Calculated properties

r2SCAN run on CrSi2-type niobium digermanide finished: magnetization M = 0.00 Bohr magnetons per atom